rhombohedral aluminum sulfide (Al₂S₃) in #167, (0001) facet, 5.4 Å film by PBE0@PBE → electron affinity (EA) 3.30 eV